DFT results

| crystal | space group | system | functional | surface energy [J/m2] |
|---|---|---|---|---|
| Zr4N3(1 0 0) surface | #139 | 9.1 Å thick film | PBEsol | 1.68 |